First-principles data

We ran r2SCAN+rVV10 on ordered K0.2Na0.8I0.8Cl0.2 [I4/m, #87] and found that its E_form is -1.62 eV/atom.